| Compound | System | Theory | Remark | Result |
|---|---|---|---|---|
| an isolated pair of neutral Zr and Nb atoms | lowest electronic state found, classical scattering by the repulsive part of the potential, by centre-of-mass energy | scalar-relativistic r2SCAN | not checked against measurements | momentum-transfer cross section (at 100 eV) 4.59 Å²; momentum-transfer cross section (at 300 eV) 3.03 Å²; momentum-transfer cross section (at 1000 eV) 1.69 Å²; momentum-transfer cross section (at 3000 eV) 0.879 Å² |
| single gas-phase pair of neutral Mo and Ru atoms | lowest electronic state found, classical scattering by the repulsive part of the potential, by centre-of-mass energy | scalar-relativistic LDA | not checked against measurements | momentum-transfer cross section (at 100 eV) 4.33 Å²; momentum-transfer cross section (at 300 eV) 2.95 Å²; momentum-transfer cross section (at 1000 eV) 1.76 Å²; momentum-transfer cross section (at 3000 eV) 0.940 Å² |
| single gas-phase pair of neutral Co and Sn atoms | lowest electronic state found, classical scattering by the repulsive part of the potential, by centre-of-mass energy | scalar-relativistic LDA | not checked against measurements | momentum-transfer cross section (at 100 eV) 4.29 Å²; momentum-transfer cross section (at 300 eV) 2.73 Å²; momentum-transfer cross section (at 1000 eV) 1.47 Å²; momentum-transfer cross section (at 3000 eV) 0.786 Å² |
| single gas-phase pair of neutral Li and Mo atoms | lowest electronic state found, classical scattering by the repulsive part of the potential, by centre-of-mass energy | scalar-relativistic LDA | not checked against measurements | momentum-transfer cross section (at 100 eV) 1.94 Å²; momentum-transfer cross section (at 300 eV) 1.01 Å²; momentum-transfer cross section (at 1000 eV) 0.439 Å²; momentum-transfer cross section (at 3000 eV) 0.166 Å² |
| single gas-phase pair of neutral O and Hf atoms | lowest electronic state found, classical scattering by the repulsive part of the potential, by centre-of-mass energy | scalar-relativistic Hartree-Fock | not checked against measurements | momentum-transfer cross section (at 100 eV) 2.74 Å²; momentum-transfer cross section (at 300 eV) 1.71 Å²; momentum-transfer cross section (at 1000 eV) 0.902 Å²; momentum-transfer cross section (at 3000 eV) 0.438 Å² |
| an isolated pair of neutral K and Mo atoms | lowest electronic state found, classical scattering by the repulsive part of the potential, by centre-of-mass energy | scalar-relativistic r2SCAN | not checked against measurements | momentum-transfer cross section (at 100 eV) 4.07 Å²; momentum-transfer cross section (at 300 eV) 2.46 Å²; momentum-transfer cross section (at 1000 eV) 1.28 Å²; momentum-transfer cross section (at 3000 eV) 0.622 Å² |
| single gas-phase pair of neutral Co and Rh atoms | lowest electronic state found, classical scattering by the repulsive part of the potential, by centre-of-mass energy | scalar-relativistic LDA | not checked against measurements | momentum-transfer cross section (at 100 eV) 3.67 Å²; momentum-transfer cross section (at 300 eV) 2.39 Å²; momentum-transfer cross section (at 1000 eV) 1.37 Å²; momentum-transfer cross section (at 3000 eV) 0.747 Å² |
| single gas-phase pair of neutral P and Ag atoms | lowest electronic state found, classical scattering by the repulsive part of the potential, by centre-of-mass energy | scalar-relativistic ωB97M-V | not checked against measurements | momentum-transfer cross section (at 100 eV) 3.71 Å²; momentum-transfer cross section (at 300 eV) 2.33 Å²; momentum-transfer cross section (at 1000 eV) 1.21 Å²; momentum-transfer cross section (at 3000 eV) 0.582 Å² |
| an isolated pair of neutral Si and Pt atoms | lowest electronic state found, classical scattering by the repulsive part of the potential, by centre-of-mass energy | scalar-relativistic CCSD(T) | not checked against measurements | momentum-transfer cross section (at 100 eV) 3.92 Å²; momentum-transfer cross section (at 300 eV) 2.49 Å²; momentum-transfer cross section (at 1000 eV) 1.31 Å² |
| single gas-phase pair of neutral N and Y atoms | lowest electronic state found, classical scattering by the repulsive part of the potential, by centre-of-mass energy | scalar-relativistic ωB97M-V | not checked against measurements | momentum-transfer cross section (at 100 eV) 2.53 Å²; momentum-transfer cross section (at 300 eV) 1.54 Å²; momentum-transfer cross section (at 1000 eV) 0.724 Å²; momentum-transfer cross section (at 3000 eV) 0.318 Å² |
| single gas-phase pair of neutral Si and Cl atoms | lowest electronic state found, classical scattering by the repulsive part of the potential, by centre-of-mass energy | scalar-relativistic ωB97M-V | not checked against measurements | momentum-transfer cross section (at 100 eV) 3.16 Å²; momentum-transfer cross section (at 300 eV) 1.68 Å²; momentum-transfer cross section (at 1000 eV) 0.745 Å²; momentum-transfer cross section (at 3000 eV) 0.310 Å² |
| single gas-phase pair of neutral F and Os atoms | lowest electronic state found, classical scattering by the repulsive part of the potential, by centre-of-mass energy | scalar-relativistic Hartree-Fock | not checked against measurements | momentum-transfer cross section (at 100 eV) 3.00 Å²; momentum-transfer cross section (at 300 eV) 1.84 Å²; momentum-transfer cross section (at 1000 eV) 0.989 Å²; momentum-transfer cross section (at 3000 eV) 0.490 Å² |
| isolated neutral Si–Si diatomic system | lowest electronic state found, classical scattering by the repulsive part of the potential, by centre-of-mass energy | scalar-relativistic LDA | not checked against measurements | momentum-transfer cross section (at 100 eV) 2.69 Å²; momentum-transfer cross section (at 300 eV) 1.45 Å²; momentum-transfer cross section (at 1000 eV) 0.672 Å²; momentum-transfer cross section (at 3000 eV) 0.267 Å² |
| an isolated pair of neutral Cs and Hf atoms | lowest electronic state found, classical scattering by the repulsive part of the potential, by centre-of-mass energy | scalar-relativistic LDA | not checked against measurements | momentum-transfer cross section (at 100 eV) 5.90 Å²; momentum-transfer cross section (at 300 eV) 3.73 Å²; momentum-transfer cross section (at 1000 eV) 2.11 Å²; momentum-transfer cross section (at 3000 eV) 1.19 Å² |
| single gas-phase pair of neutral He and Ag atoms | lowest electronic state found, classical scattering by the repulsive part of the potential, by centre-of-mass energy | scalar-relativistic PBE0 | not checked against measurements | momentum-transfer cross section (at 100 eV) 1.57 Å²; momentum-transfer cross section (at 300 eV) 0.804 Å²; momentum-transfer cross section (at 1000 eV) 0.341 Å²; momentum-transfer cross section (at 3000 eV) 0.124 Å² |
| an isolated pair of neutral Al and W atoms | lowest electronic state found, classical scattering by the repulsive part of the potential, by centre-of-mass energy | scalar-relativistic Hartree-Fock | not checked against measurements | momentum-transfer cross section (at 100 eV) 3.99 Å²; momentum-transfer cross section (at 300 eV) 2.39 Å²; momentum-transfer cross section (at 1000 eV) 1.21 Å²; momentum-transfer cross section (at 3000 eV) 0.610 Å² |
| single gas-phase pair of neutral In and Pt atoms | lowest electronic state found, classical scattering by the repulsive part of the potential, by centre-of-mass energy | scalar-relativistic PBE0 | not checked against measurements | momentum-transfer cross section (at 100 eV) 5.63 Å²; momentum-transfer cross section (at 300 eV) 3.71 Å²; momentum-transfer cross section (at 1000 eV) 2.14 Å²; momentum-transfer cross section (at 3000 eV) 1.21 Å² |
| single gas-phase pair of neutral Sc and Pb atoms | lowest electronic state found, classical scattering by the repulsive part of the potential, by centre-of-mass energy | scalar-relativistic Hartree-Fock | not checked against measurements | momentum-transfer cross section (at 100 eV) 5.16 Å²; momentum-transfer cross section (at 300 eV) 3.07 Å²; momentum-transfer cross section (at 1000 eV) 1.63 Å²; momentum-transfer cross section (at 3000 eV) 0.858 Å² |
| single gas-phase pair of neutral Ni and W atoms | lowest electronic state found, classical scattering by the repulsive part of the potential, by centre-of-mass energy | scalar-relativistic r2SCAN | not checked against measurements | momentum-transfer cross section (at 100 eV) 3.99 Å²; momentum-transfer cross section (at 300 eV) 2.64 Å²; momentum-transfer cross section (at 1000 eV) 1.56 Å²; momentum-transfer cross section (at 3000 eV) 0.881 Å² |
| single gas-phase pair of neutral B and Ar atoms | lowest electronic state found, classical scattering by the repulsive part of the potential, by centre-of-mass energy | scalar-relativistic MP2 | not checked against measurements | momentum-transfer cross section (at 100 eV) 2.07 Å²; momentum-transfer cross section (at 300 eV) 1.02 Å²; momentum-transfer cross section (at 1000 eV) 0.393 Å²; momentum-transfer cross section (at 3000 eV) 0.144 Å² |
| an isolated pair of neutral Xe and Pb atoms | lowest electronic state found, classical scattering by the repulsive part of the potential, by centre-of-mass energy | scalar-relativistic LDA | not checked against measurements | momentum-transfer cross section (at 100 eV) 6.40 Å²; momentum-transfer cross section (at 300 eV) 4.10 Å²; momentum-transfer cross section (at 1000 eV) 2.37 Å²; momentum-transfer cross section (at 3000 eV) 1.32 Å² |
| single gas-phase pair of neutral In and Ta atoms | lowest electronic state found, classical scattering by the repulsive part of the potential, by centre-of-mass energy | scalar-relativistic ωB97M-V | not checked against measurements | momentum-transfer cross section (at 100 eV) 5.48 Å²; momentum-transfer cross section (at 300 eV) 3.51 Å²; momentum-transfer cross section (at 1000 eV) 2.02 Å²; momentum-transfer cross section (at 3000 eV) 1.14 Å² |
| single gas-phase pair of neutral H and V atoms | lowest electronic state found, classical scattering by the repulsive part of the potential, by centre-of-mass energy | scalar-relativistic CCSD(T) | not checked against measurements | momentum-transfer cross section (at 100 eV) 0.784 Å²; momentum-transfer cross section (at 300 eV) 0.355 Å²; momentum-transfer cross section (at 1000 eV) 0.114 Å²; momentum-transfer cross section (at 3000 eV) 0.0309 Å² |
| single gas-phase pair of neutral Be and I atoms | lowest electronic state found, classical scattering by the repulsive part of the potential, by centre-of-mass energy | scalar-relativistic ωB97M-V | not checked against measurements; the basis may hold a barely bound electron too tightly | momentum-transfer cross section (at 3000 eV) 0.256 Å² |